{"formula": "tetragonal NaFeBr₄", "sg": "No. 112", "xc": "r2SCAN+U+rVV10 shifted to the HSE06 gap", "photon energy hν at the 1 per micron onset of direct absorption [eV]": 3.17, "computed E_onset − Eg [eV]": 0.01, "photon energy hν at the 10 per micron onset of direct absorption [eV]": 3.24, "coefficient of direct absorption for 589 nm light [per μm]": 0.00, "ideal solar cell efficiency η (thickness L = 0.5 μm, direct absorption) [%]": 3.0}
{"formula": "monazite-type praseodymium(III) phosphate", "xc": "r2SCAN shifted to the HSE06 gap", "remark": "4f levels left out", "photon energy hν at the 1 per micron onset of direct absorption [eV]": 7.63, "computed E_onset − Eg [eV]": 0.20, "photon energy hν at the 10 per micron onset of direct absorption [eV]": 7.89, "coefficient of direct absorption for 589 nm light [per μm]": 0.00, "ideal solar cell efficiency η (thickness L = 0.5 μm, direct absorption) [%]": 0.0}
{"formula": "trigonal Tl₃Bi₂Cl₉", "sg": "No. 150", "xc": "r2SCAN shifted to the HSE06 gap+SOC", "photon energy hν at the 1 per micron onset of direct absorption [eV]": 2.99, "computed E_onset − Eg [eV]": 0.21, "photon energy hν at the 10 per micron onset of direct absorption [eV]": 3.20, "coefficient of direct absorption for 589 nm light [per μm]": 0.00, "ideal solar cell efficiency η (thickness L = 0.5 μm, direct absorption) [%]": 4.3}
{"formula": "monoclinic K₂Sc₂NpO₆", "sg": "No. 12", "xc": "r2SCAN shifted to the HSE06 gap", "photon energy hν at the 1 per micron onset of direct absorption [eV]": 3.82, "computed E_onset − Eg [eV]": 0.30, "photon energy hν at the 10 per micron onset of direct absorption [eV]": 4.75, "coefficient of direct absorption for 589 nm light [per μm]": 0.00, "ideal solar cell efficiency η (thickness L = 0.5 μm, direct absorption) [%]": 0.3}
{"formula": "monoclinic Rb₃ErY₂Se₆", "sg": "No. 12", "xc": "r2SCAN+rVV10 shifted to the HSE06 gap", "remark": "4f levels left out", "photon energy hν at the 1 per micron onset of direct absorption [eV]": 3.58, "computed E_onset − Eg [eV]": 0.82, "photon energy hν at the 10 per micron onset of direct absorption [eV]": 3.65, "coefficient of direct absorption for 589 nm light [per μm]": 0.00, "ideal solar cell efficiency η (thickness L = 0.5 μm, direct absorption) [%]": 0.7}
{"formula": "monoclinic U₂V₂O₁₁ (uranyl pyrovanadate)", "sg": "No. 14", "xc": "r2SCAN shifted to the HSE06 gap", "photon energy hν at the 1 per micron onset of direct absorption [eV]": 4.39, "computed E_onset − Eg [eV]": 0.17, "photon energy hν at the 10 per micron onset of direct absorption [eV]": 4.85, "coefficient of direct absorption for 589 nm light [per μm]": 0.00, "ideal solar cell efficiency η (thickness L = 0.5 μm, direct absorption) [%]": 0.0}
{"formula": "orthorhombic FrY₂F₇", "sg": "No. 65", "xc": "r2SCAN shifted to the HSE06 gap+SOC", "photon energy hν at the 1 per micron onset of direct absorption [eV]": 8.63, "computed E_onset − Eg [eV]": 0.35, "photon energy hν at the 10 per micron onset of direct absorption [eV]": 9.93, "coefficient of direct absorption for 589 nm light [per μm]": 0.00, "ideal solar cell efficiency η (thickness L = 0.5 μm, direct absorption) [%]": 0.0}
{"formula": "orthorhombic Rb₂CaSe₂", "sg": "No. 72", "xc": "r2SCAN+rVV10 shifted to the HSE06 gap", "photon energy hν at the 1 per micron onset of direct absorption [eV]": 3.62, "computed E_onset − Eg [eV]": 0.52, "photon energy hν at the 10 per micron onset of direct absorption [eV]": 4.25, "coefficient of direct absorption for 589 nm light [per μm]": 0.00, "ideal solar cell efficiency η (thickness L = 0.5 μm, direct absorption) [%]": 0.7}
{"formula": "monoclinic Zn₃TeO₆ (trizinc tellurate)", "sg": "No. 14", "xc": "r2SCAN shifted to the HSE06 gap", "photon energy hν at the 1 per micron onset of direct absorption [eV]": 3.90, "computed E_onset − Eg [eV]": 0.68, "photon energy hν at the 10 per micron onset of direct absorption [eV]": 4.56, "coefficient of direct absorption for 589 nm light [per μm]": 0.00, "ideal solar cell efficiency η (thickness L = 0.5 μm, direct absorption) [%]": 0.4}
{"formula": "monoclinic YMgB₅O₁₀", "sg": "No. 14", "xc": "r2SCAN shifted to the HSE06 gap", "photon energy hν at the 1 per micron onset of direct absorption [eV]": 8.15, "computed E_onset − Eg [eV]": 0.19, "photon energy hν at the 10 per micron onset of direct absorption [eV]": 8.38, "coefficient of direct absorption for 589 nm light [per μm]": 0.00, "ideal solar cell efficiency η (thickness L = 0.5 μm, direct absorption) [%]": 0.0}
{"formula": "hexagonal SrNiO3", "sg": "P63/mmc", "xc": "r2SCAN+U shifted to the HSE06 gap", "photon energy hν at the 1 per micron onset of direct absorption [eV]": 3.44, "computed E_onset − Eg [eV]": 0.41, "photon energy hν at the 10 per micron onset of direct absorption [eV]": 3.66, "coefficient of direct absorption for 589 nm light [per μm]": 0.00, "ideal solar cell efficiency η (thickness L = 0.5 μm, direct absorption) [%]": 1.4}
{"formula": "monoclinic C₈H₁₂O₂S", "sg": "No. 4", "xc": "r2SCAN+rVV10 shifted to the HSE06 gap", "photon energy hν at the 1 per micron onset of direct absorption [eV]": 5.65, "computed E_onset − Eg [eV]": 0.01, "photon energy hν at the 10 per micron onset of direct absorption [eV]": 5.67, "coefficient of direct absorption for 589 nm light [per μm]": 0.00, "ideal solar cell efficiency η (thickness L = 0.5 μm, direct absorption) [%]": 0.0}
{"formula": "triclinic BaFeBP₂O₉", "sg": "No. 2", "xc": "r2SCAN+U shifted to the HSE06 gap", "photon energy hν at the 1 per micron onset of direct absorption [eV]": 4.15, "computed E_onset − Eg [eV]": 0.11, "photon energy hν at the 10 per micron onset of direct absorption [eV]": 4.30, "coefficient of direct absorption for 589 nm light [per μm]": 0.00, "ideal solar cell efficiency η (thickness L = 0.5 μm, direct absorption) [%]": 0.0}
{"formula": "rhombohedral Rb₆ZnBr₈", "sg": "No. 148", "xc": "r2SCAN+rVV10 shifted to the HSE06 gap", "photon energy hν at the 1 per micron onset of direct absorption [eV]": 4.72, "computed E_onset − Eg [eV]": 0.03, "photon energy hν at the 10 per micron onset of direct absorption [eV]": 5.05, "coefficient of direct absorption for 589 nm light [per μm]": 0.00, "ideal solar cell efficiency η (thickness L = 0.5 μm, direct absorption) [%]": 0.0}
{"formula": "triclinic CaBiO(PO₄)", "sg": "No. 2", "xc": "r2SCAN shifted to the HSE06 gap", "photon energy hν at the 1 per micron onset of direct absorption [eV]": 4.95, "computed E_onset − Eg [eV]": 0.16, "photon energy hν at the 10 per micron onset of direct absorption [eV]": 5.38, "coefficient of direct absorption for 589 nm light [per μm]": 0.00, "ideal solar cell efficiency η (thickness L = 0.5 μm, direct absorption) [%]": 0.0}
{"formula": "monoclinic MnGe₂O₆", "sg": "No. 15", "xc": "r2SCAN+U shifted to the HSE06 gap", "photon energy hν at the 1 per micron onset of direct absorption [eV]": 3.42, "computed E_onset − Eg [eV]": 0.10, "photon energy hν at the 10 per micron onset of direct absorption [eV]": 3.70, "coefficient of direct absorption for 589 nm light [per μm]": 0.00, "ideal solar cell efficiency η (thickness L = 0.5 μm, direct absorption) [%]": 1.7}